Simulation summary

r2SCAN gives Ni2RuZnN (P4/mmm) a unscreened plasma energy of free electrons of 4.02 eV, a least unscreened plasma energy over polarisations of 2.49 eV, a lowest plasmon of 14.59 eV, a sunlight absorbed by an opaque piece of 46 %, a daylight through a 10 nm film of 30 % and a width of hyperbolic range of 0.29 eV.

r2SCAN gives VCuZn (I4mm) a unscreened plasma energy of free electrons of 4.47 eV, a lowest plasmon of 14.88 eV, a sunlight absorbed by an opaque piece of 43 %, a daylight through a 10 nm film of 20 % and a mean interband ε2 from 800 to 2500 nm of 27.

r2SCAN gives Ti4Co3Ir (R-3m) a unscreened plasma energy of free electrons of 3.49 eV, a lowest plasmon of 15.40 eV, a sunlight absorbed by an opaque piece of 48 %, a daylight through a 10 nm film of 19 %, a width of hyperbolic range of 0.00 eV and a mean interband ε2 from 800 to 2500 nm of 21.

r2SCAN predicts that HgIn (R-3m) has a unscreened plasma energy of free electrons of 9.22 eV, a least unscreened plasma energy over polarisations of 8.99 eV, a lowest plasmon of 9.31 eV, a plasmonic quality −ε1/ε2 at 633 nm of 1.2, a sunlight absorbed by an opaque piece of 17 % and a daylight through a 10 nm film of 21 %.